Calculated properties

Calculations on Mn2SiO4 in Fd-3m with WC (remark: not the ground state; doubtful) yield a mean density of states in a window of roughly ±0.4 eV centred on E_F of 0.267 states/eV per atom and a spin polarization near E_F of 47.92 %.